Simulation summary

amorphous InGaZnO_x (In/Ga/Zn molar ratio 10/1/1), Ga atom (bonded to 4 O; 3.39 Å from the defect) at interstitial H (charge -1; as H on metal; nearest metals Zn at 1.9 Å, Ga at 2.0 Å, In at 2.1 Å, In at 3.1 Å and In at 3.1 Å) / LAK on r2SCAN geometries (remark: such values missed their lab check; a learned potential made the glass; usually not the lowest form at this charge) / ⁷¹Ga quadrupolar coupling constant C_Q -19.1 MHz
6-layer WS2 with AbA CaC AbA CaC AbA BcB stacking, sites lettered from the bottom, anions in capitals / optB86b-vdW (remark: not checked against measurements) / valence band maximum with respect to the top-surface vacuum level -5.391 eV / conduction band minimum relative to the top vacuum level -4.306 eV